| Compound | Theory | Remark | Result |
|---|---|---|---|
| P63/mmc MoSe2(0001) on C2/c Ta2O5(100) | r2SCAN+rVV10 | - | work of separation (WoS) 0.40 J/m²; shortest distance across the interface 3.04 Å; dipole potential step across the interface -0.14 eV |
| Immm Nb3B4(001) on R-3m NaErS2(0001) | r2SCAN+rVV10 | this method failed a lab check: work of separation | work of separation (WoS) 0.75 J/m² |